Calculated properties

1. MgTi4InN2 (P-6m2): DFT-r2SCAN phonon-limited resistivity at 300 K 68.9 μΩ cm
2. SnPAsO6 (P312): MACE-MPA-0 (machine-learned potential) volume 12.1 Å³ per atom
3. Cu2CdGeSe3S (P1): DFT-r2SCAN volume 22.3 Å³ per atom
4. Ti3ReCo2 (P4/mmm): DFT-PBEsol formation energy -0.43 eV per atom
5. Co2Sn3 (P-3m1): DFT-r2SCAN density 8.993 g/cm³, mean distance to the nearest neighbour 2.622 Å, lattice constant a 4.397 Å, lattice constant c 5.226 Å, mean distance from the Sn site to its first shell of neighbours 2.841 Å
6. MgBeZn2O4 (I-42m): DFT-HSE06 volume 10.4 Å³ per atom
7. CaFeCoSiP (Imm2): DFT-HSE06 volume 14.2 Å³ per atom
8. Mg2SnHg3Se3Te3 (Cm): DFT-PBEsol bulk modulus 33 GPa
9. ordered Sn0.1Ge0.3Si0.6 (R3m), (0001) biaxial strain, ε = +2.4%: DFT (LDA) energy relative to the unstrained cell 13.18 meV/atom, mean in-plane stress, positive in tension 3.864 GPa
10. HgBe3S2Se2 (Pmm2), (001) biaxial strain, ε = +1.6%: GW (G₀W₀@PBE) computed smallest direct gap 2.532 eV
11. Ta4N3 (I4/mmm), ε_[001] = +2.4%, uniaxial: DFT-HSE06 (remark: without LO-TO splitting) highest zone-center phonon 572 cm⁻¹
12. Cd7S4TeSe2 (Cm): Stillinger-Weber (force field) (remark: without LO-TO splitting) highest zone-center phonon 370 cm⁻¹
13. CdO (P3221), cell parameters taken from HgO: DFT (LDA) density of states within about 0.4 eV of the Fermi level 0.228 states/eV per atom
14. Ba2SrCaTe4 (P2/m): DD-r2SCANH computed smallest direct gap 2.823 eV
15. LiScPb2O6 (R3), +1.6% uniaxial strain along [11-20]: r2SCAN+rVV10 volume 12.5 Å³ per atom
16. Ba2TiCuN (P4/mmm): DFT-HSE06 density of states within about 0.2 eV of the Fermi level 0.270 states/eV per atom
17. NiAu (P4/nmm), at p = 6 GPa: DFT (LDA) magnetic moment 0.21 μB per atom
18. ordered InP0.6As0.4 (C2): MACE-MPA-0 (machine-learned potential) shear modulus (Hill average) 25.76 GPa, Young's modulus (Hill average) 68.02 GPa, Poisson's ratio (Hill average) 0.320, Vickers hardness (empirical estimate) 3.889 GPa, longitudinal speed of sound in a polycrystal 4.464 km/s, transverse speed of sound in a polycrystal 2.295 km/s
19. ZnCd3SeTe3 (R3m): DFT-HSE06 computed band gap 0.98 eV
20. SrGeS2 (Pm): DFT-PBEsol (remark: doubtful) mean electronic relative permittivity 10.10, long-wavelength refractive index (mean over directions) 3.179
21. ordered InAs0.8Sb0.2 (I-4): DFT-r2SCAN volume 29.7 Å³ per atom
22. Hg2Zn2Se3Te (Cm): PET-OMAD-S (machine-learned potential) (remark: without LO-TO splitting) highest zone-center phonon 211 cm⁻¹
23. Ti5Mo (Cmmm), on the lattice of V5Mo: DFT-PBEsol computed band gap 0.00 eV
24. CaTiN2 (P4/nmm): PBEsol+DMFT largest lasting moment of a d shell in the paramagnet 0.067 μB, largest instantaneous moment of a d shell 1.352 μB
25. AgPdGa (P-6m2): PET-OMat-S (machine-learned potential) volume 16.4 Å³ per atom
26. Ga2GeTe (I-42d): DFT-r2SCAN (remark: without LO-TO splitting) highest zone-center phonon 292 cm⁻¹
27. CdMgZnTe3 (Cm): SevenNet-0 (machine-learned potential) energy of mixing from CdZn2Te3 and CdMg2Te3 in the Imm2 structure 0.536 meV/atom
28. ordered In0.25Ga0.75Sb (Amm2): DFT-PBEsol elastic Debye temperature 229.4 K
29. InGaTe (P3m1), ε_[0001] = -1%, uniaxial: DFT-PBEsol (remark: without LO-TO splitting) highest zone-center phonon 136 cm⁻¹
30. MgZnSi2P4 (I-4): WC electron effective mass 0.33 electron masses
31. Zn2HfO4 (Cmmm): MACE-MPA-0 (machine-learned potential) (remark: without LO-TO splitting) highest zone-center phonon 672 cm⁻¹
32. Li4BaSb2 (R-3m): DFT-PBEsol (remark: without LO-TO splitting) highest zone-center phonon 377 cm⁻¹